Computed values

According to r²SCAN, RbTi2OSe2 (P4/mmm) has a cell volume per atom of 21.3 Å³ per atom.

According to r²SCAN, Magnéli phase Ti6O11 (P-1) has a shear modulus G of 93 GPa and a Young's modulus (Y) of 243 GPa.

At the r²SCAN level, triclinic SnCsSe3 (P-1, No. 2) shows a cell volume per atom of 36.4 Å³ per atom.

According to r²SCAN, Sc10C3Sb4 (I4/mmm) has a magnetic moment per atom of 0.00 μB per atom.